Crystal  Space group  Functional  Wavelength of the reflectance dip [nm]  Reflectivity at the dip wavelength [%]
tetragonal Pd2HfIn  P4/mmm  DFT-r2SCAN  420  35
BaRuInGa2  P4/mmm  DFT-r2SCAN  500  43
tetragonal FeCoRh4Ga2  P4/mmm  DFT-r2SCAN  620  53
orthorhombic Mg6Ag5Au  Cmmm  DFT-r2SCAN  660  71